Pd at the coincidence heterointerface formed by Ta-terminated trigonal Ta2N(0001) and Cu(111), most energetically favourable site, 1 impurity atom per 0.72 nm², cell matching 13:9, misorientation 13.9°, strain on Ta2N -1.2%/-1.2% | r2SCAN (remark: an idealized interface, with no sites tried inside the Ta2N) | shortest Pd-Cu distance from the solute 2.57 Å | Q_Bader(Pd solute) -0.42 e | Voronoi volume of the Pd solute 12.3 Å³
Pd-segregated Cu(111)/Ru(0001) coincidence interface, most stable site, one solute atom per 0.72 nm², matched at 13:12 surface cells, rotated by 16.1°, Ru strained by -2.7% and -2.7% | r2SCAN (remark: an idealized interface, with no sites tried inside the Ru) | shortest Pd-Cu distance from the solute 2.54 Å | Q_Bader(Pd solute) -0.41 e | Voronoi volume of the Pd solute 12.1 Å³